Simulation summary

1. MgO in Fm-3m, Ga_{Mg}-H_{i} complex, charge +1, spin 1/2, about C4v symmetry, nucleus: Mg with 6 O at 2.04 to 2.20 Å and 1 H at 2.28 Å, 2.28 Å from the atom with the most spin, mean of 4 alike: PBEsol on HSE06 geometries (remark: this charge is never the stable one; the isotropic part lacks core polarization) isotropic hyperfine constant a(²⁵Mg) 0.13 MHz, ²⁵Mg axial hyperfine parameter b (A∥ = a + 2b) -0.14 MHz